Computed values

The reaction Ta-N + NH3 → Ta-NH2 + H-N of one molecule with one Ta-N bond in amorphous Ta<sub>3</sub>N<sub>5</sub> network (one representative scissile bond (2.08 Å), attacked Ta centre bound to 6 N, leaving-group N bound to 4 Ta at 99°, 103° and 110° to the scissile bond) was studied in r²SCAN+rVV10 (remark: a learned potential made the glass; other bonds change too; the molecule splits at another bond first; the attacked bond doesn't fully break; the search may have missed a lower form), where its ZPVE contribution to the reaction energy ΔE<sub>r</sub> (w.r.t. the gas-phase reactant and guest-free glass) equals 0.10 eV.
Within r²SCAN molecular dynamics, one impact of a neutral 25 eV Ar atom on reconstructed clean β-Si<sub>3</sub>N<sub>4</sub>(0001) (θ = 0°, aim point 0.1 Å from the topmost Si, impact parameter 0.10 Å to an Si 0.6 Å below the top and 1.66 Å to an N at the top, T = 0 K) (remark: one trajectory, not a mean) is found to have an E<sub>kin</sub> of the remaining atoms at the final time step (208 fs) of 4.99 eV, a final potential energy gain after 208 fs of 6.85 eV and an E<sub>diss</sub> (damping into the surrounding solid, end of the 208 fs run) of 11.19 eV.
Within HSE06 on r²SCAN geometries, the O atom (of those within 4 Å) whose 1s level changes most at an O vacancy (charge 0) in amorphous In-Ga-Zn oxide (In:Ga:Zn = 1:2:1) (remark: such values missed their lab check; a learned potential made the glass; some sites include a lasting rearrangement of the glass) is found to have an absolute value of C_Q(¹⁷O), averaged over the 4 sites with 1 In + 2 Ga coordination of 5.71 MHz, a mean abs(C_Q) of ¹⁷O over 9 sites coordinated by 1 In, 1 Ga and 1 Zn of 5.33 MHz and a mean abs(C_Q) of ¹⁷O over 3 sites coordinated by 1 In, 1 Ga and 2 Zn of 2.45 MHz.
Within binary-encounter-Bethe (BEB) theory on G0W0 levels//ωB97X-D3(BJ), gaseous SiMe3(CH2Ph) (name: (benzyl)trimethylsilane) (remark: this method missed its lab check) is found to have a maximum total electron ionization cross section σ<sub>max</sub> of 30.5 Å².